Within PBEsol, orthorhombic BaCdPdRh (space group Pmn2₁, no. 31) (remark: doubtful: the cell and its end members may not have kept one structure) is found to have a BaPd₂Cd–BaRh₂Cd mixing energy (Pmmn endmembers as reference) of 35.49 meV atom⁻¹.